DFT results

## CdCN2 (I-42d)
DFT (PBEsol) results
mean electron effective mass: 0.83 electron masses

## hexagonal FeSi (P6/mmm, #191)
MS2 results
remark: doubtful: it includes the strain energy of another functional's geometry
formation energy: -0.1 eV per atom
observed: FeSi (P213): formation enthalpy -78.659 kJ/mol (298 K)

## trigonal NiCd2O3 (P-3m1, #164), parallel spins
r2SCAN meta-GGA results
largest spin moment on one atom: 1.660 μB

## Rb2HCl (P4/mmm)
HSE06 hybrid DFT results
volume: 34 Å³ per atom

## monoclinic AlAgMgSe3 (Cm, #8)
r2SCAN meta-GGA results
hole mass (harmonic mean over directions): 0.963 m_e

## orthorhombic NiFeTa3 (Cmme, #67)
HSE06 hybrid DFT results
net magnetic moment: 0.4 μB per atom

## tetragonal Cs2CAs2 (I4/mmm, #139)
WC results
hole mass (harmonic mean over directions): 1.092 m_e

## monoclinic Ni7Mo2 (C2/m, #12)
BLYP results
remark: doubtful: it includes the strain energy of another functional's geometry
formation energy: 0.0 eV per atom

## tetragonal CuPbSeF (P4/nmm, #129)
DFT-LDA results
mean electron effective mass: 0.27 electron masses

## PdO2F (C2221)
DFT (PBEsol) results
density of states within about 0.2 eV of the Fermi level: 0.482 states/eV per atom
shear modulus (Hill average): 28.45 GPa
Young's modulus (Hill average): 75.92 GPa
Poisson's ratio (Hill average): 0.334
longitudinal speed of sound in a polycrystal: 4.471 km/s
transverse speed of sound in a polycrystal: 2.231 km/s

## orthorhombic SnCa4SiO8 (Cmmm, #65)
DFT (PBEsol) results
mean electron effective mass: 0.42 electron masses

## La4RhLi3 (Pmm2)
vdW-DF-cx results
density of states within about 0.2 eV of the Fermi level: 1.071 states/eV per atom

## monoclinic Zr2S3Se (Cm, #8)
optB86b-vdW results
remark: doubtful: it includes the strain energy of another functional's geometry
formation energy: -1.3 eV per atom

## tetragonal GaNaGeO4 (I-4, #82)
MACE-MPA-0 (machine-learned potential) results
volume: 15 Å³ per atom

## orthorhombic Al2CuPd6 (Fmmm, #69)
DFT (PBEsol) results
remark: without LO-TO splitting
highest zone-center phonon frequency: 319 cm⁻¹

## rhombohedral VNiLa2O6 (R-3, #148)
CHGNet 0.3.0 (machine-learned potential) results
remark: not the ground state
lowest optical phonon at the zone centre (negative if imaginary): -215.2 cm⁻¹